Crystal  Space group  Method  Result
K3NaAg2P2  Pm  hybrid DFT (HSE06)  calculated min. direct gap 1.89 eV; calculated band-gap energy (incl. SOC) 1.62 eV
YInSe2  R-3m  r2SCAN+rVV10  m*_DOS (electrons) 3.1 m0; effective density of states at the conduction band edge at 300 K 1.4e+20 cm^-3; energy separation between the two lowest conduction bands 0.04 eV; hole eff. mass 0.23 m0; m_h* (DOS) 0.26 m0; hole effective density of states (Nv) at 300 K 3.3e+18 cm^-3
YSc3P4  Cmmm  DFT (r2SCAN)  interband ε_2 at 0.5 eV 1.9; interband ε_2 at 0.75 eV 0.41; interband ε_2 at 1 eV 4.8; interband ε_2 at 1.25 eV 16; interband ε_2 at 1.5 eV 15; interband ε_2 at 2 eV 13
NaInBr3  R3  r2SCAN+rVV10  m_h (∥ ab) 3.6 m0; hole mass parallel to the c-axis 1.6 m0
KB5O7(OH)2  P21/c  DFT (r2SCAN)  elastic modulus c11 46.3 GPa; elastic modulus c12 48.5 GPa; elastic modulus c13 17.0 GPa; elastic modulus c22 74.1 GPa; elastic modulus c23 10.0 GPa; elastic modulus c33 70.0 GPa
Cs2TmLuO4  P-3m1  DFT (r2SCAN)  distance between the nearest lutetium and oxygen atoms 2.28 Å; distance between the nearest thulium and oxygen atoms 2.28 Å; distance between the nearest cesium and oxygen atoms 3.05 Å
Pd3InSb2  P21/m  DFT (r2SCAN)  optical absorption per unit volume of a small spherical particle in water between 400 and 700 nm 16 μm²/μm³; optical absorption per unit volume of a small spherical particle in water between 700 and 1350 nm 4.3 μm²/μm³
Rb2HgHCl5  Cmc21  r2SCAN+rVV10  per-atom electron population of the occupied Rb(4p) states 6.0; centroid of the occupied Rb 4p PDOS (E_VBM = 0) -8.73 eV; per-atom electron population of the occupied Hg(5d) states 9.9; centroid of the occupied Hg 5d PDOS (E_VBM = 0) -4.95 eV; per-atom electron population of the occupied H(1s) states 0.5; centroid of the occupied H 1s PDOS (E_VBM = 0) -5.36 eV
ScHfIrGa  P4mm  DFT (r2SCAN)  atomic volume 18 Å3/atom
CsTlFe2Br8  P-1  r2SCAN+U+rVV10 shifted to the HSE06 gap  long-wavelength limit of the optical refractive index n_∞ 1.89; high-frequency dielectric constant ε_∞ 3.58; index of refraction at 589 nm 2.00; Δn (long-wavelength limit) 0.058; birefringence Δn at 589 nm 0.074; Abbe number 8.4
PrMg3  Fm-3m  DFT (r2SCAN)  bulk modulus B 40 GPa
C12H12FNO3  P-1  r2SCAN + spin-orbit coupling  valence-band spin-splitting energy 0.00 meV; valence-band spin-splitting coefficient α 0.00 eV Å; conduction-band spin splitting 0.00 meV; linear spin-splitting coefficient of the conduction band 0.00 eV Å
Nb13In2  P-1  DFT (r2SCAN)  elastic modulus c11 223 GPa; elastic modulus c12 125 GPa; elastic modulus c13 133 GPa; elastic modulus c22 212 GPa; elastic modulus c23 140 GPa; elastic modulus c33 214 GPa
Ag2S  Cmcm  DFT (r2SCAN)  elastic modulus c11 118 GPa; elastic modulus c12 55.9 GPa; elastic modulus c13 31.8 GPa; elastic modulus c22 49.8 GPa; elastic modulus c23 18.2 GPa; elastic modulus c33 29.7 GPa
Au3GaSn2  I4/mmm  DFT (r2SCAN)  distance between the nearest gold and gallium atoms 2.61 Å; distance between the nearest gold and tin atoms 2.79 Å
BaSrAs4  Pm  r2SCAN+rVV10  plasma energy 0.64 eV; √⟨v_F²⟩ 2.85 ×10⁵ m/s; ρ·λ 380 ×10⁻¹⁶ Ω m²; ħω_p,min 0.51 eV; largest intraband plasma frequency 0.79 eV; product of resistivity and electron mean free path along the most favourable axis 289 ×10⁻¹⁶ Ω m²
Ca10(AsO4)6(CO3)  P1  r2SCAN shifted to the HSE06 gap  direct absorption edge (α = 1 μm⁻¹) 6.40 eV; calculated energy difference ΔE (absorption onset minus band gap) 0.72 eV; direct absorption edge (α = 10 μm⁻¹) 7.12 eV; α at 589 nm (direct transitions only) 0.00 per μm; ideal PCE at 0.5 μm absorber thickness (direct transitions only) 0.0 %
Ta14NbMo  Cmmm  DFT (r2SCAN)  distance between the nearest tantalum and molybdenum atoms 2.78 Å; distance between the nearest tantalum and niobium atoms 2.81 Å; NN Ta–Ta separation 2.82 Å
Li2BeB2O5  C2/c  DFT (r2SCAN)  m*_DOS (electrons) 0.71 m0; effective density of states at the conduction band edge at 300 K 1.5e+19 cm^-3; energy separation between the two lowest conduction bands 0.93 eV; hole eff. mass 5.5 m0; m_h* (DOS) 9.4 m0; hole effective density of states (Nv) at 300 K 7.2e+20 cm^-3
FrTiSe2  C2/c  r2SCAN+rVV10  electron effective mass along c 0.62 m0
NiRh5Ir6  Immm  DFT (r2SCAN)  enthalpy of formation 0.0 eV per atom
Y2ZrNiCu2Al3  Amm2  DFT (r2SCAN)  Fermi-level density of states 0.72 per eV per atom
KTl2BS3  P21/m  r2SCAN+rVV10 shifted to the HSE06 gap  calculated energy difference ΔE (absorption onset minus band gap) 0.51 eV; direct absorption edge (α = 10 μm⁻¹) 2.82 eV; α at 589 nm (direct transitions only) 0.075 per μm; ideal PCE at 0.5 μm absorber thickness (direct transitions only) 12.1 %
Y3PdPt2Sn3  P-62m  DFT (r2SCAN)  Fermi-level DOS projected onto Y 4d orbitals (per eV per Y atom) 0.36; Fermi-level DOS projected onto Pd 4d orbitals (per eV per Pd atom) 0.14; Fermi-level DOS projected onto Pt 5d orbitals (per eV per Pt atom) 0.15; Fermi-level DOS projected onto Sn 5s orbitals (per eV per Sn atom) 0.036; Fermi-level DOS projected onto Sn 5p orbitals (per eV per Sn atom) 0.20
Li6TiI8  R-3m  r2SCAN+U+rVV10  magnetic moment per atom 0.0 μ_B/atom
BaNiCo2F8  P-1  r2SCAN+U  atomic volume 14 Å3/atom
CuCd2V2O8  P-1  r2SCAN shifted to the HSE06 gap  long-wavelength limit of the optical refractive index n_∞ 2.04; high-frequency dielectric constant ε_∞ 4.15; index of refraction at 589 nm 2.10; Δn (long-wavelength limit) 0.138; birefringence Δn at 589 nm 0.167; Abbe number 24
MgTiF6  R-3  hybrid DFT (HSE06)  calculated band gap 7.0 eV
NiPd6Cu  P4/mmm  DFT (r2SCAN)  interband ε_2 at 3 eV 10; interband ε_2 at 5 eV 5.2
BaTc(PO4)2  C2/m  DFT (r2SCAN)  average net Bader charge per Ba atom 1.72 e; average net Bader charge per Tc atom 2.29 e; average net Bader charge per P atom 3.88 e; average net Bader charge per O atom -1.47 e
Rh2Si  Fm-3m  DFT (r2SCAN)  450 nm reflectance 59 %; 550 nm reflectance 55 %; 633 nm reflectance 64 %; 650 nm reflectance 65 %
La3YTi4O14  R-3m  DFT (r2SCAN)  per-atom electron population of the occupied La(5d) states 1.1; centroid of the occupied La 5d PDOS (E_VBM = 0) -2.72 eV; per-atom electron population of the occupied La(4f) states 0.2; centroid of the occupied La 4f PDOS (E_VBM = 0) -1.62 eV; per-atom electron population of the occupied Y(4d) states 1.1; centroid of the occupied Y 4d PDOS (E_VBM = 0) -2.62 eV